Calculated properties

When a surface Zr atom (bonded to 6 O, and to S of the adsorbate; 1.1 Å below the adsorbate-free surface's top heavy atom) beside intact adsorbed H2S on clean monoclinic ZrO2(-111) surface (coverage 0.75 per nm²) is calculated with HSE06 ΔSCF on r2SCAN+rVV10 geometries (remark: its lab check passed, but had no case like this; at best metastable, as a reacted form is lower; less sure for a transition metal in a compound), the Zr 3d5/2 BE shift from the substrate signal is 0.17 eV.